Computed values

Al2Ta in Cmmm; optB86b-vdW; mean density of states in a window of roughly ±0.2 eV centred on EF 0.447 states/eV per atom
PbSnGe2Te6 in P312; HSE12s+SOC; mean density of states in a window of roughly ±0.2 eV centred on EF 0.237 states/eV per atom
Zn2ZrAg in Amm2, at the lattice parameters of MgZrZn2; HSE; mean density of states in a window of roughly ±0.2 eV centred on EF 0.478 states/eV per atom; mean magnitude of the group velocity on the Fermi surface 4.667 10⁵ m/s
W3Mo3Ru2 in P-4m2; HSE; mean density of states in a window of roughly ±0.2 eV centred on EF 0.838 states/eV per atom
CuPdMg4 in I422; r²SCAN (remark: doubtful); mean density of states in a window of roughly ±0.2 eV centred on EF 0.428 states/eV per atom
GeSi3 in Cc, [100] axis strained by +3%, remaining dimensions unchanged; LDA; mean density of states in a window of roughly ±0.2 eV centred on EF 0.129 states/eV per atom
C40 NbSi2 in P6422; revTPSS; mean density of states in a window of roughly ±0.2 eV centred on EF 0.374 states/eV per atom
Ta3Cu2 in P-3m1; r²SCAN; mean density of states in a window of roughly ±0.2 eV centred on EF 0.639 states/eV per atom
PdGeTe4 in P2/m; r2SCAN+rVV10; mean density of states in a window of roughly ±0.2 eV centred on EF 0.497 states/eV per atom
Ba2N2Br in C2/c, -2.4% axial strain in the [100] direction; HSE; mean density of states in a window of roughly ±0.2 eV centred on EF 0.162 states/eV per atom; strain energy Es 2.159 meV atom⁻¹; σ_uniaxial (tensile > 0) -1.127 GPa
AgZn in P4/nmm; HSE (remark: doubtful: the k-mesh, or the interpolation on it, may be too coarse); mean density of states in a window of roughly ±0.2 eV centred on EF 0.217 states/eV per atom; mean magnitude of the group velocity on the Fermi surface 13.00 10⁵ m/s
LaYCu4 in F-43m; GGA-PBEsol; mean density of states in a window of roughly ±0.2 eV centred on EF 1.036 states/eV per atom; isotropic shear modulus μ (Hill approximation) 25.99 GPa; modulus of elasticity (Hill average) 71.06 GPa; stiffness matrix element C11 132.2 GPa; stiffness matrix element C12 67.33 GPa; stiffness matrix element C44 22.41 GPa
CuCo2VTa2 in C2/m; GGA-PBEsol; mean density of states in a window of roughly ±0.2 eV centred on EF 1.121 states/eV per atom; isotropic shear modulus μ (Hill approximation) 112.5 GPa; modulus of elasticity (Hill average) 292.2 GPa; Poisson's ratio (Voigt–Reuss–Hill average) 0.298; longitudinal sound speed in the polycrystalline material 5.568 km s⁻¹; transverse sound velocity vt of the polycrystalline aggregate 2.986 km s⁻¹
Pt2Si in I4/mmm, +2% axial strain in the [001] direction; AM05; mean density of states in a window of roughly ±0.2 eV centred on EF 0.242 states/eV per atom; mean magnitude of the group velocity on the Fermi surface 10.95 10⁵ m/s; strain energy Es 3.574 meV atom⁻¹; σ_uniaxial (tensile > 0) 3.801 GPa
Al3CaGe in Cm, at the lattice parameters of CaGa3Ge; r²SCAN; mean density of states in a window of roughly ±0.2 eV centred on EF 0.267 states/eV per atom; isotropically averaged Drude plasma energy 4.572 eV; ρ0λ averaged over transport directions 20.52 10⁻¹⁶ Ω m²
AgSbSn2 in P4/mmm; GGA-PBEsol; mean density of states in a window of roughly ±0.2 eV centred on EF 0.530 states/eV per atom; mean magnitude of the group velocity on the Fermi surface 9.286 10⁵ m/s
CaNaRb2F6 in Fm-3m, under 12 GPa pressure; HSE (remark: doubtful: a missing or small moment may come from starting with too little spin, or none); mean density of states in a window of roughly ±0.2 eV centred on EF 1.270 states/eV per atom
VSiGe in P3212; LDA; mean density of states in a window of roughly ±0.2 eV centred on EF 0.590 states/eV per atom
CdSe in Fm-3m, under 0.5 GPa pressure; SCAN (remark: doubtful: the average over energy may be far from the value at the Fermi level itself, and can even change the other way); mean density of states in a window of roughly ±0.2 eV centred on EF 0.210 states/eV per atom; mean magnitude of the group velocity on the Fermi surface 3.358 10⁵ m/s
MnP-type NiSi in Pnma; GGA-PBEsol (remark: doubtful); mean density of states in a window of roughly ±0.2 eV centred on EF 0.239 states/eV per atom
SnHfSe2Te2 in P-3m1, -3.6% axial strain in the [0001] direction; rev-vdW-DF2; mean density of states in a window of roughly ±0.2 eV centred on EF 0.190 states/eV per atom; strain energy Es 4.099 meV atom⁻¹; σ_uniaxial (tensile > 0) -1.214 GPa
AlGaNi in F-43m, at the lattice parameters of CuGaAl; GGA-PBEsol; mean density of states in a window of roughly ±0.2 eV centred on EF 0.437 states/eV per atom; mean magnitude of the group velocity on the Fermi surface 9.062 10⁵ m/s; maximum local spin moment 0.000 μB; isotropically averaged Drude plasma energy 7.974 eV; ρ0λ averaged over transport directions 7.353 10⁻¹⁶ Ω m²
Zn3V in P63/mmc; GGA-PBEsol; mean density of states in a window of roughly ±0.2 eV centred on EF 0.577 states/eV per atom; spin polarization P close to the Fermi level 25.58 %; isotropic shear modulus μ (Hill approximation) 59.58 GPa; modulus of elasticity (Hill average) 154.6 GPa; maximum local spin moment 0.719 μB; E − E(Pm-3m) 85.97 meV atom⁻¹
ZnNi4Sb in C2/m; r2SCAN+rVV10; mean density of states in a window of roughly ±0.2 eV centred on EF 0.619 states/eV per atom